Q: What does PBEsol + non-self-consistent spin-orbit coupling on rescaled r2SCAN geometries give for a suspended (110)-oriented film, 2.32 nm in thickness, of iridium (Ir) [#225] (17 atomic layers, 300 K, current along [1-10]) (remark: not checked against measurements)?
A: The conductance per unit width in the ballistic limit is 42.3 G₀/nm, the ballistic conductance normalised to cross-sectional area is 1.42 ×10¹⁵ S/m², the bulk-normalized ballistic conductance per area is 0.732 and the electrical conductivity normalized to the bulk value for the same constant relaxation time is 0.553.

Q: What does rev-vdW-DF2 give for the band of the O-H stretch of weakly hydrogen-bonded OH bonded to three Mg (one mode per cell) at the reacting site after the step O-H* + MoO2Cl2 → O-MoO2Cl* + HCl on hydroxylated MgO(111), with 13.1 bridging OH per nm² (0.9 nm² cell) (remark: not checked against measurements; the product may have lower forms)?
A: The absolute IR intensity A per cell (E-field perpendicular to the surface) is 61 km/mol.

Task: estimate the r2SCAN result for a Ga atom (bonded to 5 O; to 6 O without the defect; 3.05 Å from the defect) at interstitial H (charge -1; as a hydroxyl; nearest metals In at 2.6 Å, In at 2.7 Å, Ga at 2.9 Å, Ga at 3.0 Å and Ga at 3.2 Å) in amorphous In-Ga oxide (In:Ga = 1:2) (remark: such values missed their lab check; a learned potential made the glass; metals trap two of the electrons, and in HSE06 such forms are almost never as stable as charge +1; includes a lasting rearrangement of the glass).
Answer: nuclear quadrupole coupling constant C_Q of ⁷¹Ga 30.9 MHz and quadrupolar asymmetry 0.24

Task: estimate the ωB97M-V//ωB97X-D3(BJ) result for the gas-phase reaction Ru(tmm)(CO)2 + Si(OH)3(Si(OH)3) → Ru(Si(OH)3)2(tmm)(CO)2 (second reactant: a molecular model of an oxygen vacancy, which is an Si-Si bond; surface modeled: silica; tmm: trimethylenemethane).
Answer: Eckart transmission coefficient for the highest-energy transition state at 100 °C 1, Eckart transmission coefficient for the highest-energy transition state at 200 °C 1, Eckart transmission coefficient for the highest-energy transition state at 300 °C 1 and Eckart transmission coefficient for the highest-energy transition state at 400 °C 1

Task: estimate the r2SCAN on an unrelaxed geometry taken from a crystal result for gaseous Pt(C9H5F5NO)2 (C9H5F5NO has SMILES [O-]C(=Cc1ccccn1)C(F)(F)C(F)(F)F) (from the crystal with space group P21/c, 2 formula units per primitive cell, hypothetical packing copied from the Pd analogue).
Answer: energy of the S = 1 state relative to the S = 0 state 223 kJ/mol

Q: What does LDA on r2SCAN geometries give for the γ-line for a rigid shift of 1/3[1̄21̄0] on the (101̄0) plane of osmium (Os) [#194] (under 3% tensile strain along the plane's normal, counting the work against that constant stress) (remark: not checked against measurements)?
A: The γ_usf with in-plane atomic positions held fixed and relaxation along the plane normal is 1185 mJ/m².

Task: estimate the r2SCAN on r2SCAN+rVV10 geometries result for a Cl atom (bonded to Sn) of intact adsorbed SnCl4 on clean NiSi(010) (Pnma setting, b the shortest axis) (coverage 0.89 per nm²) (remark: the thin slab distorts; the surface is metastable, as it has a lower form; partly dissociated, with a bond stretched by over 18%; at best metastable, as a reacted form is lower).
Answer: ground-state q_Bader(Cl) -0.55 e

Q: What does HSE06 (relaxed in HSE06) give for amorphous indium zinc oxide (In:Zn = 5:1 in atomic ratio) with interstitial hydrogen (remark: a learned potential made the glass; not checked against measurements; the RPA puts such levels lower in energy; some of its traps are shallow in r2SCAN, and may ionise in a larger cell)?
A: The std. dev. over samples of the +1/-1 transition energy level, most stable site for each charge is 0.24 eV.

Task: estimate the LAK on r2SCAN geometries result for an In atom (neighbours O at 2.07, 2.10, 2.10, 2.24 and 2.33 Å; nearest metal Zn at 3.06 Å; 4.61 Å from the defect) at an O vacancy (charge +1; the missing O was bonded to 2 Ga and 1 Zn; nearest metals Ga at 1.6 Å, Zn at 1.8 Å, Ga at 2.0 Å, Ga at 3.3 Å and Ga at 3.4 Å) in amorphous In-Ga-Zn-O (In:Ga:Zn = 1:1:4) (remark: a learned potential made the glass; it may ionize in a larger cell; this form is never the stable one in HSE06).
Answer: spin-up minus spin-down s-electron count in the atomic PAW sphere 0.010 electrons, spin-up minus spin-down p occupancy of the atom's PAW sphere 0.005 electrons and atomic d spin population ρ_d within the PAW radius 0.000 electrons

Q: What does scalar-relativistic CCSD(T) give for an isolated O⁰–Ga⁰ atom pair (lowest electronic state found, relative to the separate atoms) (remark: not checked against measurements)?
A: The interaction energy at a separation of 0.45 Å is 671.1 eV, the interaction energy at a separation of 0.5 Å is 482.9 eV, the interaction energy at a separation of 0.6 Å is 266.5 eV, the interaction energy at a separation of 0.7 Å is 156.9 eV, the interaction energy at a separation of 0.8 Å is 94.95 eV and the interaction energy at a separation of 0.9 Å is 56.19 eV.

Q: What does rev-vdW-DF2 give for solid Rh(C15H21Si) (C15H21Si has SMILES CC1=C(C)C(C[Si](C)(C)c2ccc[cH-]2)=C1C) (molecular crystal, space group P-1, 4 formula units per primitive cell, hypothetical packing copied from the Co analogue)?
A: The d_avg(Rh–C) is 2.181 Å, the shortest intermolecular C···H distance is 2.52 Å, the shortest intermolecular Si···H distance is 3.22 Å, the shortest intermolecular hydrogen–hydrogen contact distance is 2.25 Å and the shortest intermolecular Rh···C distance is 3.99 Å.

Task: estimate the transition-state theory on optB88-vdW//r2SCAN+rVV10 result for the reaction O-H* + HfCp2Me2 → O-Hf(C5H5)2Me* + CH4 (HfCp2Me2 = bis(cyclopentadienyl)dimethylhafnium) at a full inhibitor layer of aniline (bound by aniline + OH* → C6H6N* + H2O; 4.2 per nm²) on a-HfO₂ with an OH site density of 6.7 sites/nm² (1.19 nm² cell, gas at 10 Pa) (remark: not checked against measurements; from a constrained structure, not a true saddle; one patch of a glass that a learned potential made; the final products' energy is unknown; with estimated vibrations).
Answer: log10 of the net turnover frequency in s⁻¹ at 150 °C, neglecting competing reactions -64.2, log10 of the net turnover frequency in s⁻¹ at 250 °C, neglecting competing reactions -52.4 and log10 of the net turnover frequency in s⁻¹ at 350 °C, neglecting competing reactions -44.4

Q: What does HSE06 give for wurtzite-structure GaN containing 12.5 at.% calcium and 12.5 at.% silicon relative to total cations (stress-free, one quasi-random Ga36Ca6Si6N48 cell, single domain) (remark: not checked against measurements)?
A: The C11 is 300 GPa, the C12 is 125 GPa, the C13 is 101 GPa, the C33 is 320 GPa and the C44 is 84 GPa.

Task: estimate the LDA result for the anatase polymorph of TiO₂ with 1 La and 1 Ta incorporated substitutionally at Ti sites for every 16 formula units (lowest arrangement found, stress-free, space group C2, the ideal anatase cell's axes a ≤ b) (remark: the same calculation in r2SCAN+rVV10 missed its lab check; the cell is polar, so this may be a frozen ferroelectric's response).
Answer: soft-mode wavenumber along a 248 cm^-1, soft phonon frequency for polarization along b 248 cm^-1, soft phonon frequency for polarization along c 329 cm^-1, soft-mode fraction of the ionic dielectric constant along a 0.13, soft-mode share of the b-axis lattice permittivity 0.13 and fractional soft-mode contribution to ε_ion along c 0.19

Task: estimate the optB86b-vdW on r2SCAN geometries result for Ti migration by the vacancy mechanism in MoSi2 [I4/mmm] (on Mo's site, paired with a vacancy of Mo) (remark: not checked against measurements; a structure wasn't relaxed in its final electronic state; an upper bound; activation energies built on it missed their lab check).
Answer: activation energy for migration within the (001) plane 5.80 eV, upper limit on the migration energy for diffusion in all three dimensions 8.44 eV and energy of the highest solute–vacancy exchange transition state above the lowest-energy solute–vacancy pair 4.31 eV

Q: What does rev-vdW-DF2 give for AlH(CH₃)₂* + CuI* -> AlH(CH₃)₂I* + Cu* on Al-terminated θ-CuAl₂ (001) (remark: the surface itself rearranges)?
A: The copper-iodine distance in the activated complex (bond being broken) is 3.37 Å, the d(Al–I) at the transition state for the incipient bond is 3.10 Å, the modulus of the imaginary harmonic frequency of the transition structure on a rigid slab is 21 cm^-1, the net Bader charge of the adsorbate at the transition state is -1.94 e and the zero-point energy contribution to the forward activation barrier is 0.01 eV.

Task: estimate the DD-RSH-CAM result for C on Ga's site in zinc-blende GaP [F-43m] (remark: this method missed its lab check on levels).
Answer: E_ZPL (hole capture, initial charge 0) 1.23 eV, lattice reorganization energy λ (h⁺ capture, initial q = 0) 0.81 eV, average phonon energy for hole capture in charge state 0 19 meV, lower-bound Huang-Rhys factor for capture of a hole by the defect with charge 0 43.4 and classical activation barrier to radiationless hole capture at a centre of charge 0 0.06 eV

Q: What does r2SCAN-D4//ωB97X-D3(BJ) give for gaseous Al(OiPr) (name: isopropoxoaluminium) (remark: not checked against measurements)?
A: The IE_v is 8.45 eV and the first adiabatic ionization energy is 8.31 eV.

Task: estimate the PBEsol ΔSCF on r2SCAN+rVV10 geometries result for a surface Co atom (bonded to 9 Co, and to F and Mo of the adsorbate; level with the adsorbate-free surface's top heavy atom) beside reacted MoF6 (split into F5Mo (on Co) and F (on Co)) on Co(0001) (clean surface) (coverage 1.19 per nm²) (remark: its lab check passed, but had no case like this; its calibration, in a metal, may not carry over; other products may be lower; about the mean of a spin-split line).
Answer: Co 2p3/2 binding energy (referenced to the Fermi level, calibrated to one measured line) 778.26 eV

Task: estimate the rev-vdW-DF2//r2SCAN+rVV10 result for NH₂ adsorbed at the bare (101) facet of anatase-phase TiO₂ (coverage 0.86 per nm², intact) (remark: not checked against measurements).
Answer: adsorption energy (negative if bound) -1.02 eV

Task: estimate the ωB97X-D3(BJ) result for the transition state of the gas-phase abstraction Ru(PhEt)(chd) + CH3 → Ru(cyclo[C(CHCH3)CHCHCHCHCH])(chd) + CH4 (doublet path; PhEt: ethylbenzene, chd: 1,3-cyclohexadiene).
Answer: distance between the C and H atoms of the bond being broken 1.29 Å, C-H Mayer bond order (breaking bond) 0.53, C···H separation in the nascent bond 1.40 Å and Mayer's bond order for the nascent carbon-hydrogen bond 0.51

Q: What does RPBE//r2SCAN+rVV10 give for the etch step (*Si)GeHF2 → *SiH + GeF2(g) (GeF2 leaving) on Si(111) terminated with one H per outermost Si atom (1.15 nm² cell) (remark: r2SCAN+rVV10 missed its lab check on desorption)?
A: The net reaction energy after product desorption is 0.07 eV and the ΔE_des of the gaseous product is -0.13 eV.

Task: estimate the r2SCAN result for a Ga atom (bonded to 4 O at 1.82 to 1.89 Å) in amorphous In-Ga-Zn-O (In:Ga:Zn = 4:2:3) (defect-free, quenched sample 6) (remark: such values missed their lab check; a learned potential made the glass).
Answer: nuclear quadrupole coupling constant C_Q of ⁷¹Ga 18.1 MHz and quadrupolar asymmetry 0.76

Q: What does scalar-relativistic ωB97M-V give for an isolated Si⁰–Ag⁰ atom pair (lowest electronic state found, relative to the separate atoms) (remark: not checked against measurements)?
A: The interaction energy at a separation of 0.2 Å is 11686.7 eV, the interaction energy at a separation of 0.25 Å is 7176.8 eV, the interaction energy at a separation of 0.3 Å is 4747.0 eV, the interaction energy at a separation of 0.35 Å is 3308.9 eV, the interaction energy at a separation of 0.4 Å is 2338.1 eV and the interaction energy at a separation of 0.45 Å is 1673.8 eV.